Computed values

Pt4Ni5, film with its surfaces parallel to the (100) planes, parent-cubic {110} orientation, thickness of about 8 Å, with replacement of the outermost nickel by copper / HSEsol (remark: doubtful: the cells may be in different spin or electronic states, so their differences needn't come from the stated change) / magnetic moment per atom 0.44 μB/atom
orthorhombic ErSeO3Cl (space group No. 62), (010) surface plane, 3.5 Å thick layer / HSEsol / magnetic moment per atom 0.50 μB/atom